Simulation summary

DFT (PBEsol) run on Ta3Co3Al2 (R32) finished: density of states within about 0.2 eV of the Fermi level = 0.744 states/eV per atom